With ωB97X-D3(BJ), we obtain for the GaF3 + SiH2Cl2 → GaClF2 + SiH2ClF ligand-exchange transition state in the gas phase (singlet path) a length of the developing silicon–fluorine bond of 1.83 Å and a Mayer bond order (MBO) of the Si–F bond being formed of 0.60.
Calculations on Al(N(CH3)2)/NiAl(110) (Al/Ni-terminated) with rev-vdW-DF2 (remark: this method missed its lab check) yield a formation energy taking Al(s), CH4(g), NH3(g) and H2(g) as the reference states of 0.65 eV.
Calculations on an O atom (bonded to 2 In and 2 Zn; 3.88 Å from the defect) at interstitial H (charge +1; as a hydroxyl; nearest metals Ga at 2.3 Å, In at 2.5 Å, In at 2.8 Å, In at 3.1 Å and Zn at 3.2 Å) in melt-quenched amorphous InGaZnO4 (quench rate 3 K/ps) with HSE06 on r²SCAN geometries (remark: such values missed their lab check; a learned potential made the glass) yield a ¹⁷O QCC (C_Q) of 1.24 MHz.
With ωB97X-D3(BJ), we obtain for gaseous MoH(CH2CHCH2)Cp(OH)(CO) an electric dipole moment of 2.83 D.
With r2SCAN, we obtain for an O atom (neighbours Zn at 1.91 Å (which has 4 O), Zn at 1.98 Å (4 O), Zn at 1.99 Å (4 O); 3.39 Å from the defect) at an O vacancy holding one H (charge -1; as H on metal; the missing O was bonded to 1 In and 2 Zn; nearest metals Zn at 1.9 Å, Zn at 1.9 Å, In at 2.5 Å, Zn at 3.0 Å and Ga at 3.1 Å) in non-crystalline In–Ga–Zn oxide with [In]:[Ga]:[Zn] = 1:1:4 (remark: not checked against measurements; a learned potential made the glass; metals trap two of the electrons, and in HSE06 such forms are almost never as stable as charge +1; includes a lasting rearrangement of the glass; without the cell's charged background, about 0.2 eV higher per unit of positive charge; with the core hole its sign may differ) an initial-state O 1s core-level binding energy shift relative to the O average in the defect-free film of -0.56 eV and an initial-state contribution to the O 1s binding energy shift, referenced to the same atom with no defect present of -1.30 eV.
With r2SCAN, we obtain for vacant O site near the boundary between non-crystalline HfO2 and non-crystalline In2O3 (0.7 Å into the amorphous HfO2 from interface 2, total charge +1, reaction: H in the O vacancy → the vacancy + H on a nearby anion) (remark: one path at one site in one model; may include a change elsewhere in the stack; only H's modes are counted; not checked against measurements) a zero-point energy correction to the forward activation energy, with hydrogen of -0.078 eV, a zero-point energy contribution to the forward reaction barrier for deuterium of -0.055 eV, a zero-point correction to the reverse barrier with hydrogen of -0.182 eV, a ΔE_ZPE,rev (D) of -0.129 eV, a change in reaction energy due to zero-point energy, for hydrogen of 0.104 eV and a ZPE correction to the reaction energy (D) of 0.074 eV.
With rev-vdW-DF2 with HSE06 band edges, we obtain for a Sc-for-Hf substitution in baddeleyite-type HfO2 (with the pure elements as reservoirs) (remark: not checked against measurements) a midgap formation energy of 0.66 eV and an energetically most favorable charge state, Fermi level halfway between VBM and CBM of -1 e.
Calculations on SiH* dissociation to H* + Si* over Si-terminated Mo5Si3(110) with rev-vdW-DF2 (remark: this method missed its lab check) yield an intrinsic activation energy of the surface step, from the adsorbed reactant of 0.35 eV.
With r2SCAN, we obtain for cubic CoSi2 [Fm-3m, #225] (fluorite-type structure, under a constant hydrostatic pressure of 8 GPa, in shear on (001) along [110], other stresses relaxed, stress and strain counted from the hydrostatic state) (remark: past the first instability in r2SCAN) a length of the most stretched Si–Si bond at 14% shear strain of 2.828 Å, a length of the most stretched Si–Si bond at 15.8% shear strain of 2.862 Å, a length of the most stretched Si–Si bond at 16.6% shear strain of 2.878 Å, a length of the most stretched Si–Si bond at 17.5% shear strain of 2.889 Å, a length of the most stretched Si–Si bond at 21% shear strain of 2.922 Å and a length of the most stretched Si–Si bond at 24.5% shear strain of 2.952 Å.
Calculations on the gas-phase dissociative ionization e⁻ + SnH3(NEt2) → SnH2(NEt2) + H⁺ + 2 e⁻ with r²SCAN-D4//ωB97X-D3(BJ) (remark: not checked against measurements) yield a thermodynamic threshold (T = 0 K) of 16.42 eV.
Calculations on the gas-phase reaction GaEt → Ga + Et with a collision-limit estimate on CCSD(T)//PBE0-D3(BJ) (remark: not checked against measurements) yield a log10 of an upper bound on the high-pressure rate constant in s⁻¹ at 200 °C of -9.6, a log10 of an upper bound on the high-pressure rate constant in s⁻¹ at 300 °C of -5.1 and a log10 of an upper bound on the high-pressure rate constant in s⁻¹ at 400 °C of -1.9.
Calculations on the reaction Ru(tmm)(CO)3 → Ru(tmm)(CO)2* + CO* (Ru(tmm)(CO)3 = tricarbonyl(trimethylenemethane)ruthenium) at a full inhibitor layer of benzenethiol (bound by PhSH → C6H5S* + ½ H2; 5.4 per nm²) on clean (111) facet of Cu (1.48 nm² cell, gas at 10 Pa) with transition-state theory on r²SCAN+rVV10 (remark: not checked against measurements; a surface atom is drawn up, over an unknown barrier; from a constrained structure, not a true saddle; with estimated vibrations) yield an Arrhenius parameter E_a for the rate constant from the adsorbed state at 250 °C of 3.13 eV, a log10(A / s⁻¹) for the reaction from the adsorbed state at 250 °C of 13.0, a log10(k/s⁻¹) from the adsorbed state at 250 °C of -17.1 and a base-10 logarithm of the reactive sticking coefficient, 250 °C of -32.0.
Calculations on atomic sulfur occupying a subsurface interstice of nickel/silicon-terminated NiSi(111) (axes b < a < c, 1.3 S atoms/nm², most stable site up to 2.15 Å deep) with rev-vdW-DF2 (remark: a whole plane shifted sideways, so it may depend on the slab's size; metastable, as a structure with a displaced host atom lies over 1 eV lower) yield a S local vibrational mode (LVM) frequency, lowest of three, host frozen of 298 cm^-1, a middle of three vibrational eigenfrequencies with only the S atom free to move of 354 cm^-1 and a S local vibrational mode (LVM) frequency, highest of three, host frozen of 429 cm^-1.
Calculations on a C-for-Al substitution in wurtzite AlN (charge +1, C3v symmetry, local vibrational mode: the only one, mostly of atoms other than the defect's C, in a phonon gap) with r2SCAN (remark: its lab check passed, but had no case like this) yield a harmonic vibrational frequency of 601 cm^-1, a harmonic LVM frequency (defect carbon as ¹³C instead of ¹²C) of 599 cm^-1 and a harmonic wavenumber after ¹⁴N → ¹⁵N isotope substitution at an N site 1.57 Å from the defect C atom of 597 cm^-1.
Calculations on fluorine substituting for oxygen in amorphous indium gallium zinc oxide (In:Ga:Zn = 1:4:1) (at an O site originally bonded to Ga at 1.83 Å, Ga at 1.87 Å, Ga at 1.97 Å) with DD-PBE0 (remark: a learned potential made the glass; not checked against measurements; one site in one model; the ion has left its site, so it's more like an interstitial near a neutral vacancy) yield an E_CBM - E(+1/−1) of 0.04 eV.
Calculations on Y-doped wurtzite GaN with Y on 41.7% of cation sites (stress-free, one quasi-random Ga28Y20N48 cell) with HSE06 (remark: the same calculation in r2SCAN+rVV10 missed its lab check) yield an electronic dielectric constant in the basal plane of 5.64 and an ε_zz^∞ (z ∥ c) of 5.67.
Calculations on Si on the Ti site in orthorhombic TiSi [Pnma, #62] with RPBE + dilute-defect thermodynamics (remark: not checked against measurements) yield an effective E_f of the defect in stoichiometric material at low T of 3.22 eV.
Calculations on the reaction HfCl4 → HfCl3* + Cl* at a full inhibitor layer of CF3COOH (bound by CF3COOH → C2OF3* + O* + ½ H2; 3.4 per nm²), less one molecule per cell, on clean (110) facet of W (1.48 nm² cell, gas at 10 Pa) with transition-state theory on optB88-vdW//r²SCAN+rVV10 (remark: not checked against measurements; an unconfirmed saddle; the product can fall back, so it assumes a further step that takes 1 s; with estimated vibrations) yield a log10 of the net turnover frequency in s⁻¹ at 150 °C, neglecting competing reactions of 4.2, a log10 of the net turnover frequency in s⁻¹ at 250 °C, neglecting competing reactions of 3.1 and a log10 of the net turnover frequency in s⁻¹ at 350 °C, neglecting competing reactions of 0.4.
Calculations on the surface reaction cyclo[CH(CH3)CH2CH2CH2CH2](ads) → cyclo[C(CH3)CH2CH2CH2CH2](ads) + H(ads) on Pt(111) with rev-vdW-DF2 yield a length of the breaking C-H bond in the transition state of 1.58 Å, an imaginary frequency of the transition state (magnitude, rigid slab) of 918 cm^-1, a q_Bader(ads) at the TS of 0.26 e and a zero-point vibrational energy correction to the forward reaction barrier of -0.12 eV.
With transition-state theory with Eckart tunneling on CCSD(T)//ωB97X-D3(BJ), we obtain for the protonolysis reaction TiCl4(g) + H2O2(g) → Ti(OOH)Cl3(g) + HCl(g) (remark: the same calculation in ωB97M-V missed its lab check on rates; its basis overbinds saddles with such heavy atoms, so the barrier is probably too low) a log10 k at 100 °C (high-pressure limit, k in cm³ molecule⁻¹ s⁻¹) of -18.3, a log10 k at 200 °C (high-pressure limit, k in cm³ molecule⁻¹ s⁻¹) of -17.4, a log10 k at 300 °C (high-pressure limit, k in cm³ molecule⁻¹ s⁻¹) of -16.8 and a log10 k at 400 °C (high-pressure limit, k in cm³ molecule⁻¹ s⁻¹) of -16.3.
With r²SCAN on r²SCAN+rVV10 geometries, we obtain for the reaction Si-O + H2O → Si-OH + H-O of one molecule with one Si-O bond in Si28B6P4O75 glass (a borophosphosilicate with Si, B and P in the atomic proportions 14:3:2) (at one 1.62 Å bond picked for a low transition state, with the attacked Si bonded to 4 O, and the leaving O to 2 Si at an angle of 133° to the bond) (remark: not checked against measurements; the glass is a bond-switching model) an initial-state energy (molecule next to the bond) referenced to the free gas and the bare glass of -0.78 eV.
With rev-vdW-DF2, we obtain for Mo/N-terminated β-Mo2N(001) with adsorbed MoO2(HBr)NBr a Mo–N bond length in the adsorbate of 2.09 Å and a maximum Mo-O bond length within the adsorbate of 1.89 Å.
With r²SCAN ΔSCF, we obtain for a metal with a share of the trapped electrons at an O vacancy (charge 0) in amorphous In-Ga-Zn oxide (In:Ga:Zn = 2:3:1) (remark: not checked against measurements; a learned potential made the glass; some sites may ionize in a larger cell) an In 3d ⟨ΔE_b⟩ over 5 In sites (zero at the mean In binding energy of the film without defects) of -0.62 eV, a lowest shift in In 3d core-electron binding energy (ΔCEBE) among 5 indium sites, measured from the indium mean in the defect-free film of -1.17 eV, a maximum ΔE_B(In 3d) over 5 In-occupied sites, referenced to the mean for In in the defect-free film of -0.14 eV and a site-to-site variation (1σ) in the In 3d core-level shift across the 5 sites where the atom in question is In of 0.43 eV.
With r²SCAN on r²SCAN+rVV10 geometries, we obtain for a free-standing (110) film of 6 cation layers cut from tetragonal (P42/nmc) ZrO2 (indexed on a 3.6 × 3.6 × 5.2 Å cell, with 2 H2O taken up on each face per 26 Å² cell) (remark: not checked against measurements) an energy above the monoclinic bulk (space group P21/c), with H2O referenced to the free molecule at 0 K of 9.4 meV per cation and an energy of the parent bulk crystal relative to the bulk monoclinic (P21/c) phase of 79.8 meV per cation.
With r2SCAN, we obtain for a Zn atom (bonded to 4 O; 3.92 Å from the defect) at an O vacancy holding one H (charge +1; as H on metal; the missing O was bonded to 2 In, 1 Ga and 1 Zn; nearest metals In at 2.1 Å, In at 2.3 Å, Ga at 2.3 Å, Zn at 3.0 Å and Zn at 3.4 Å) in amorphous In-Ga-Zn oxide (In:Ga:Zn = 2:1:3) (remark: not checked against measurements; a learned potential made the glass; without the cell's charged background, about 0.2 eV higher per unit of positive charge; with the core hole its sign may differ) an initial-state Zn 1s core-level binding energy shift relative to the Zn average in the defect-free film of -0.03 eV and an initial-state contribution to the Zn 1s binding energy shift, referenced to the same atom with no defect present of -0.04 eV.
With ωB97M-V//ωB97X-D3(BJ), we obtain for an intermediate of the gas-phase ligand exchange ZnCl2 + Al(C2H5)3 → Zn(C2H5)Cl + Al(C2H5)2Cl (singlet, with both the old and the new bonds) (remark: not checked against measurements) a relative enthalpy ΔH at 298 K (isolated reactants taken as zero) of -105.1 kJ mol⁻¹.
With HSE06, we obtain for a B-for-Ge substitution in hexagonal GeO2 (in its lowest form at each charge) (remark: the supercell may bias an open shell's anisotropy; not checked against measurements) a (0/-1) charge transition level above the VBM at -1.5% hydrostatic volume change of 2.074 eV, a (0/-1) charge transition level above the VBM at +1.5% hydrostatic volume change of 2.153 eV, a Fermi level above E_V at which the stable charge state changes between 0 and -1, with -2% biaxial strain in the (001) plane of 2.050 eV, a Fermi level above E_V at which the stable charge state changes between 0 and -1, with +2% biaxial strain in the (001) plane of 2.163 eV, a thermodynamic transition level (0/-1) relative to the valence band maximum, uniaxial stress along [100] giving -1% strain, energetically preferred orientation of 2.115 eV and a thermodynamic transition level (0/-1) relative to the valence band maximum, uniaxial stress along [100] giving +1% strain, energetically preferred orientation of 2.115 eV.
With LDA on r²SCAN+rVV10 geometries, we obtain for substitutional Si on the Hf site at the 90° head-to-tail (011) domain wall of orthorhombic Pca2_1 HfO2 (a twin that exchanges b and c, by the operation (a,c,b), charge 0, defect at (0.5, 0.5, 0) of the non-polar parent's cell, one defect per 74 Å² of wall, wall moving with oxygen staying in its cation tetrahedron) (remark: not checked against measurements) a DW migration barrier, defect-free, same wall area of 0.088 eV.
With LDA, we obtain for the 4-formula-unit SrTiO3 perovskite supercell with 3 Ba substituted for Sr (lowest arrangement found, (111) film at 0% biaxial strain, space group Pm, pseudocubic axes a ≤ b ≤ c) (remark: not checked against measurements; for one orientation of the dopants) an a-axis lattice constant of 3.920 Å, a b-axis length of 3.927 Å, a cell length c of 3.927 Å, a volume per f.u. of 60.44 Å^3, a mean interoctahedral B–X–B bond angle of 174.9 degrees and a largest departure of a unit-cell angle from 90° of 0.1 degrees.
With HSE06 on r²SCAN geometries, we obtain for an O atom (bonded to 3 In and 1 Zn; 3.04 Å from the defect) at interstitial H (charge +1; as a hydroxyl; nearest metals Zn at 2.3 Å, In at 2.6 Å, Ga at 2.7 Å, In at 2.7 Å and In at 2.9 Å) in amorphous In-Ga-Zn oxide (In:Ga:Zn = 4:1:1) (remark: such values missed their lab check; a learned potential made the glass; includes a lasting rearrangement of the glass) a ¹⁷O QCC (C_Q) of -1.97 MHz.
Calculations on Hf(SO4)(OH)2(H2O)3(aq) + H⁺ + HSO4⁻ = Hf(SO4)2(H2O)4(aq) + H2O (ligand, in any protonation state: sulfate) with LC-ωPBE-D3(BJ)/SMD//B3LYP-D4 with no outer waters and a literature proton hydration energy (remark: not checked against measurements, and ωB97M-V/SMD's mean absolute error on binding constants is 8.1 log units) yield a log10(K_eq) at T = 25 °C of 8.0.
With r²SCAN on HSE06 geometries, we obtain for a C-for-O substitution in α-quartz SiO2 [P3_221, #154] (charge +1, spin 1/2, about C1 symmetry, nucleus: O with 2 Si at 1.61 Å, 2.84 Å from the atom with the most spin) (remark: this charge is never the stable one) a ¹⁷O C_Q of -5.02 MHz and an atomic spin population (Voronoi partitioning) of 0.024 electrons.